First-principles data

compound	space group	case	method	result
anti-ThCr2Si2-type La2BiO2	-	(102) face	r2SCAN	specific surface energy 0.7 J/m²
Zr3GeO	Cmcm	-	r2SCAN	volumetric mass density 7.17 g/cm3; decomposition energy (negative if stable) 27 meV per atom; E_coh per atom 6.38 eV/atom; total density of states (TDOS) at EF 0.35 per eV per atom
Th2Ge	I4/mcm	-	r2SCAN	magnetic moment per atom 0.0 μB/atom
ZrHSe	Cm	-	r2SCAN+rVV10	bulk modulus B 111 GPa
YCu3Te3	R-3	-	r2SCAN	ε(0) 19
Bi2MnPdO6	C2/c	-	r2SCAN+U	G 57 GPa; elastic modulus (E) 148 GPa
ZrSn2	Fddd	-	r2SCAN+rVV10	spectral width of the hyperbolic region 0.00 eV; CIELAB chroma 2; lightness L* 78; CIE a* 0.00; CIELAB yellow-blue coordinate b* -2; plasma energy (minimum over polarisation directions) 4.55 eV
ordered Mg0.75Cd0.25Fe2	R3m	(0001) face	r2SCAN	specific surface energy 1.6 J/m²
CrBr3	P63/mcm	temperature: 300, mass of: Cr, mass: 96.0	Boltzmann equation in r2SCAN+U+rVV10, with Cr's mass set to 96	mean relative phonon linewidth at 300 K (BTE, r2SCAN+U, one element's mass changed) 1.14 %; κC/(κP + κC) at T = 300 K (phonon BTE, r2SCAN+U, mass substitution on one element) 1.01 %; four-phonon scattering fraction for heat-carrying phonons at 300 K (BTE, r2SCAN+U, one element's mass changed) 25.8 %; phonon MFP at 50% κL accumulation at 300 K from the r2SCAN+U BTE with the atomic mass of one element modified 25.1 nm
Ge5Te6	R-3m	-	Boltzmann equation in r2SCAN+D4	coherence fraction κC/(κP + κC) at 300 K from r2SCAN BTE calculations 16.69 %; mode-averaged phonon linewidth normalized by frequency at 300 K in r2SCAN with van der Waals corrections 2.7 %
yttrium tritelluride	Cmcm	-	PBEsol	resistivity of a square wire of width 8 nm at 300 K 29.1 micro-ohm cm
La4CoNi	P21/m	-	r2SCAN, at 300 K with vibrations	mean atomic volume at T = 300 K (r²SCAN, lattice vibrations included) 29.36 Å3/atom